Simulation summary

HgPbSTe in R3m by r2SCAN => formation energy from the elements -0.31 eV/atom
Ge3Si5 in P-43m, no. 215, biaxial ε∥ = -2.4%, (111) plane by GLLB-SC => calculated electronic band gap 0.56 eV
Sn4S3Se5 in Cm by rev-vdW-DF2 => harmonic mean of the directional hole effective masses 0.823 m₀
yttrium scandium aluminum nitride YScAl2N4 in P2/m, no. 10, biaxial ε∥ = -1%, (001) plane by HSEsol (remark: doubtful: the k-points may have missed a band edge, or a crossing of bands) => calculated electronic band gap 1.60 eV
ScGaAl2O6 in Cm by MACE-MPA-0 (machine-learned potential) (remark: without LO-TO splitting) => highest-frequency Γ mode without LO–TO splitting 725 1/cm
Sc2Se2Te, 2D sheet, biaxial strain ε∥ = +2.4% by HSEsol => IP 6.39 eV
silicon (Si) in Ia-3, no. 206, biaxial ε∥ = -1.5%, (001) plane by PET-MAD-S 1.6 (machine-learned potential) => energy difference ΔE with respect to the unstrained lattice 4.974 meV/atom, average in-plane stress (tensile positive) -2.965 GPa
BiS3Sb, 2D sheet, biaxial strain ε∥ = +1.6% by PBE => mean nearest-neighbour distance 2.769 Å, vertical distance between the top and bottom atoms 6.467 Å, shortest Bi–neighbor distance in the first coordination shell 2.749 Å, longest Bi bond length in the first coordination shell 3.003 Å
zinc blende gallium nitride in F-43m, no. 216 by PBEsol => unit-cell edge length a 4.498 Å, mass per unit volume 6.111 g/cm³, mean nearest-neighbour distance 1.948 Å, shortest Ga–neighbor distance in the first coordination shell 1.948 Å, longest Ga bond length in the first coordination shell 1.948 Å; vs experiment: a = 4.52 Å (β), density = 6.095 g/cm³ (zincblende)
calcium carbide (CaC2) in P-1, no. 2, input structure: variant 1 in space group P-1 by PBEsol => mass per unit volume 2.292 g/cm³, mean nearest-neighbour distance 1.691 Å, unit-cell edge length a 3.825 Å, b lattice parameter 3.848 Å, unit-cell edge length c 4.000 Å, d_min(Ca–any atom) 2.550 Å; vs experiment: CaC2 (I4/mmm): density = 2210 kg/m³ (293 K)
4H-germanium carbide, biaxial ε∥ = -1%, (0001) plane by LDA => volume per atom 11.2 Å3/atom
cadmium germanide Cd2Ge in Fm-3m, no. 225 by revTPSS => formation energy from the elements 0.13 eV/atom
GaSb in I-4m2, -2.25% uniaxial strain along [110] by LAK => density of states within about 0.2 eV of the Fermi energy 0.395 states/eV per atom, average Fermi velocity 11.75 10⁵ m/s, uniaxial stress σ (positive in tension) -1.908 GPa
Al4AsP2Sb in Pmm2, no. 25, uniaxial strain ∥ [010]: -1% by PBEsol => longest Al bond length in the first coordination shell 2.611 Å, ⟨ε⊥⟩ 0.264 %
alpha-CsCl in Pm-3m, +1.5% biaxial strain in the (110) plane, other dimensions held by PBE => low-frequency dielectric constant 11.4; vs experiment: unstrained CsCl (Pm-3m): static permittivity = 7.2 (table mostly at 300 K)
Fe-Ru compound FeRu in P4/mmm, no. 123, uniaxial strain ∥ [100]: +1% by PBEsol (remark: doubtful) => unit-cell edge length c 3.530 Å, mass per unit volume 11.07 g/cm³, mean nearest-neighbour distance 2.539 Å, shortest Fe–neighbor distance in the first coordination shell 2.539 Å, longest Fe bond length in the first coordination shell 2.595 Å, ⟨ε⊥⟩ -0.249 %